[r²SCAN+U] YCoMnF7 [Cc]: site magnetic moment (max.) = 4.24 Bohr magnetons, magnetisation μ0M = 0.00 T, ferromagnetic stabilization energy relative to the lowest competing magnetic order = -11 meV per magnetic atom
[r²SCANh] Cr2SiO4 [Fddd]: site magnetic moment (max.) = 2.98 Bohr magnetons, magnetisation μ0M = 0.00 T, ferromagnetic stabilization energy relative to the lowest competing magnetic order = -167 meV per magnetic atom